Simulation summary

We ran DFT (r2SCAN) on tetragonal PtAu [P4/mmm] and found that its enthalpy of formation is 0.1 eV/atom. We ran DFT (r2SCAN) on orthorhombic ordered Mg0.2Zn0.8Se [Cmc21] and found that its enthalpy of formation is -1.0 eV/atom. When Ca2Bi2Se5 [P-3m1] is calculated with hybrid DFT (HSE06), the enthalpy of formation is -1.2 eV/atom. When orthorhombic Nb3Mo2Ru [Cmmm] is calculated with DFT (r2SCAN), the enthalpy of formation is -0.2 eV/atom.